Calculated properties

- LuIrPo (F-43m, no. 216): r2SCAN+rVV10 formation energy from the elements -0.76 eV per atom
- Sr4P6N12S (I-43m, no. 217), ion: Cu, by: interstitial, directions: 1: r2SCAN (on a learned potential's structures, which DFT didn't relax again where its forces were small, with any size correction from that potential's own relaxations) Cu interstitial migration energy Em 2.65 eV
- Sr3GaP3 (Cmce, no. 64): r2SCAN+rVV10 magnetic moment per atom 0.00 Bohr magnetons per atom
- Ge: germanium with 1 B, 1 C and 1 H added, and 2 Ge removed, structure 9e4ca8: PBEsol energy referenced to the starting point 0.53 eV
- Th2TlC2Te2(100) surface (P21/c, no. 14): r2SCAN+rVV10 surface energy σ 0.33 J/m^2
- LaZn2(011) surface (Imma, no. 74): the study of adsorption in BEEF-vdW (on RPBE's structures) BEEF-vdW error estimate for E_ads(N) 0.32 eV
- NbNi2Si2 (I4/mmm, no. 139), H in an interstitial position: r²SCAN binding energy of a single interstitial H atom -0.86 eV, volume occupied by a single inserted H atom 2.7 Å^3, Δμ_tot of the cell upon incorporation of a single H atom 0.00 μB
- TlHfSe2 (P-3m1, no. 164): r2SCAN+rVV10 D_calc 8.85 g/cc, ΔE vs. competing phases 2 meV per atom, cohesive energy Ec 4.77 eV per atom, density of states at the Fermi level 0.42 per eV per atom
- diamond (111) terminated with 2/3 H and 1/3 OH under −2% strain: PBEsol grafting energy 0.308 eV per site
- CsIrGe (P63/mmc), (11-23) surface: r²SCAN surface energy σ 0.53 J/m^2
- SrSn3S4 (R3): r2SCAN+rVV10 computed bandgap energy 1.42 eV
- Dy2NiCu2Si5 (P4mm, no. 99): r²SCAN (remark: 4f moments left out) magnetic moment per atom 0.00 Bohr magnetons per atom
- Zr7Pd13 (P-1, no. 2), nonmagnetic calculation: r²SCAN formation energy from the elements -0.74 eV per atom
- PtCu (Pm-3m, no. 221): r²SCAN computed bandgap energy 0.00 eV
- BeWO4(100) surface (I-4, no. 82), against: GaAs: band alignment (HSE06, as a correction to r2SCAN+rVV10) E_CBM − E_CBM(GaAs) for the most stable facet in HSE06 0.22 eV, VBO for holes coming from GaAs (HSE06, most stable face) 4.60 eV, HSE06 limiting barrier height for carriers from GaAs 0.22 eV
- CsYZnSe3 (Cmcm, no. 63): r²SCAN magnetic moment per atom 0.00 Bohr magnetons per atom